DD-r2SCANH with spin-orbit coupling run on CuLiS (space group P4/nmm) finished: theoretical VBM–CBM gap = 2.73 eV [experiment: CuLiS (phase not stated): optical gap = 2.5 eV (assuming forbidden direct transition, sputtered film, optical transmission and reflection)]